Simulation summary

| compound | symmetry | system | functional | result |
|---|---|---|---|---|
| orthorhombic Ag6 Si1 Zn1 | Pmm2 | +1.5% biaxial strain in the (001) plane | PET-OMat-S (machine-learned potential) | cell volume per atom 17.3 Å^3/atom |
| rhombohedral Cd1 Hg1 Te2 | R3m | - | r2SCAN | relative total energy (P-6m2 phase taken as zero) -150.0 meV per atom |